First-principles data

| Crystal | Space group | Method | Result |
|---|---|---|---|
| Mg₂Cd₃S₄Se | Imm2 | SevenNet-l3i5 (machine-learned potential) | formation energy -0.8 eV/atom |
| IrMgP | Pnma | DFT (PBEsol) | DOS near E_F (about ±0.4 eV) 0.326 states/eV per atom |